Calculated properties

Within PBE, a (111)-oriented surface of cubic rubidium hexabromostannate (film thickness 12.7 Å) is found to have a mean distance to the nearest neighbour of 2.890 Å, a distance between the film's outermost nuclei of 9.409 Å and a shortest distance between two atoms of 2.637 Å.

Within PBEsol, the (100) surface of LaIrSi3 (space group I4mm) (8.5 Å film) is found to have a mean distance to the nearest neighbour of 2.511 Å, a distance between the film's outermost nuclei of 6.439 Å and a shortest distance between two atoms of 2.304 Å.

A (010)-oriented surface of ordered Sc$_{0.25}$Al$_{0.75}$N (space group Cm) (film thickness 4.8 Å) was studied in PBE, where its mean distance to the nearest neighbour equals 1.863 Å, its distance between the film's outermost nuclei equals 3.494 Å and its shortest distance between two atoms equals 1.807 Å.

Within LDA, a (10-10)-oriented surface of wurtzite indium phosphide (space group P6$_{3}$mc) (film thickness 7.1 Å) is found to have a mean distance to the nearest neighbour of 2.468 Å, a distance between the film's outermost nuclei of 5.300 Å and a shortest distance between two atoms of 2.431 Å.

Within PBEsol, a (010)-oriented surface of Ta$_{2}$WMo$_{2}$ (space group Fmmm) (film thickness 4.6 Å) is found to have a mean distance to the nearest neighbour of 2.607 Å, a distance between the film's outermost nuclei of 2.323 Å and a shortest distance between two atoms of 2.514 Å.

Within PBE, a (11-20)-oriented surface of ordered Mg$_{0.5}$Zn$_{0.5}$O (space group R3m) (film thickness 8.2 Å) is found to have a mean distance to the nearest neighbour of 1.937 Å, a distance between the film's outermost nuclei of 6.535 Å and a shortest distance between two atoms of 1.863 Å.

Within PBEsol, a (11-20)-oriented surface of β-tungsten disilicide (film thickness 3.1 Å) is found to have a mean distance to the nearest neighbour of 2.399 Å, a distance between the film's outermost nuclei of 2.760 Å and a shortest distance between two atoms of 2.308 Å.

Within PBEsol, a (10-10)-oriented surface of Ag$_{2}$In$_{3}$ (space group P-3m1) (film thickness 4.1 Å) is found to have a mean distance to the nearest neighbour of 2.861 Å, a distance between the film's outermost nuclei of 2.702 Å and a shortest distance between two atoms of 2.856 Å.

Within PBEsol, a (010)-oriented surface of ordered W$_{0.5}$Mo$_{0.5}$Si$_{2}$ (space group P2$_{1}$/m) (film thickness 6.8 Å) is found to have a mean distance to the nearest neighbour of 2.547 Å, a distance between the film's outermost nuclei of 4.577 Å and a shortest distance between two atoms of 2.510 Å.

Within PBEsol, a (110)-oriented surface of L21 CrCo$_{2}$Al (film thickness 8.0 Å) (remark: doubtful) is found to have a mean distance to the nearest neighbour of 2.357 Å, a distance between the film's outermost nuclei of 6.281 Å and a shortest distance between two atoms of 2.267 Å.

A (010)-oriented surface of Na$_{6}$ZnGe$_{2}$ (space group C2/m) (film thickness 7.8 Å) was studied in r2SCAN, where its mean distance to the nearest neighbour equals 2.767 Å, its distance between the film's outermost nuclei equals 6.015 Å and its shortest distance between two atoms equals 2.355 Å.

Within PBE, a (001) film of CrB (about 7 Å thick, with W for the outermost Cr) (remark: doubtful) is found to have a mean distance to the nearest neighbour of 1.976 Å, a height between the outermost atoms of 5.987 Å and a distance from a replaced site to the nearest atom of the rest of the film of 2.197 Å.

A slab cut parallel to the (10-10) plane of AgTiGe (around 12 Å in thickness, indices relative to the ordered structure's axes, outermost Ag exchanged for Tl) was studied in PBE, where its mean distance to the nearest neighbour equals 2.645 Å, its height between the outermost atoms equals 11.23 Å and its distance from a replaced site to the nearest atom of the rest of the film equals 2.918 Å.

A (010)-oriented surface of PZT 50/50 (space group Amm2) (film thickness 8.0 Å) was studied in PBEsol, where its mean distance to the nearest neighbour equals 2.017 Å, its distance between the film's outermost nuclei equals 7.741 Å and its shortest distance between two atoms equals 1.787 Å.

A two-dimensional (2D) nanosheet of antimony selenide (space group Pnma) (2-layer stack) was studied in PBE+D3(BJ), where its mean distance to the nearest neighbour equals 2.675 Å, its height between the outermost atoms equals 11.23 Å and its mean spacing of the layers equals 5.967 Å.

The (100) surface of In5PAs4 (space group I-4) (19.1 Å film) was studied in PBEsol, where its mean distance to the nearest neighbour equals 2.598 Å, its distance between the film's outermost nuclei equals 18.20 Å and its shortest distance between two atoms equals 2.521 Å.

A (11-20)-oriented surface of ScInAlN$_{3}$ (space group P3m1) (film thickness 7.8 Å) was studied in PBEsol, where its mean distance to the nearest neighbour equals 2.071 Å, its distance between the film's outermost nuclei equals 6.521 Å and its shortest distance between two atoms equals 1.903 Å.

A (0001)-oriented surface of ilmenite-type lithium niobate (space group R-3) (film thickness 13.9 Å) was studied in LDA, where its mean distance to the nearest neighbour equals 1.911 Å, its distance between the film's outermost nuclei equals 12.21 Å and its shortest distance between two atoms equals 1.877 Å.

A two-dimensional (2D) nanosheet of ordered Hf$_{0.5}$Zr$_{0.5}$S$_{2}$ (space group C2/m) (2-layer stack) was studied in r²SCAN+D3(BJ), where its mean distance to the nearest neighbour equals 2.543 Å, its height between the outermost atoms equals 8.782 Å and its mean spacing of the layers equals 5.883 Å.

A slab cut parallel to the (110) plane of aluminum phosphide (around 8 angstroms thick, outermost phosphorus swapped out for nitrogen) was studied in PBE, where its mean distance to the nearest neighbour equals 2.032 Å, its height between the outermost atoms equals 4.588 Å and its distance from a replaced site to the nearest atom of the rest of the film equals 1.868 Å.

A (11-20)-oriented surface of Al$_{2}$B$_{3}$As$_{5}$ (space group R3m) (film thickness 7.2 Å) was studied in PBEsol, where its mean distance to the nearest neighbour equals 2.121 Å, its distance between the film's outermost nuclei equals 6.600 Å and its shortest distance between two atoms equals 2.008 Å.

Within PBEsol, a (100)-oriented surface of NbIrSi (space group Pnma) (film thickness 6.4 Å) is found to have a mean distance to the nearest neighbour of 2.453 Å, a distance between the film's outermost nuclei of 6.076 Å and a shortest distance between two atoms of 2.350 Å.

A (001)-oriented surface of cobalt antimony sulfide (space group P2$_{1}$3) (film thickness 11.5 Å) was studied in PBEsol, where its mean distance to the nearest neighbour equals 2.284 Å, its distance between the film's outermost nuclei equals 10.14 Å and its shortest distance between two atoms equals 2.142 Å.

The (100) surface of NiB (space group Cmcm) (8.7 Å film) was studied in PBEsol, where its mean distance to the nearest neighbour equals 1.898 Å, its distance between the film's outermost nuclei equals 7.395 Å and its shortest distance between two atoms equals 1.590 Å.